First-principles data

According to optPBE-vdW, Sn2Ge7Si [Imm2] has an E_form of 0.05 eV per atom.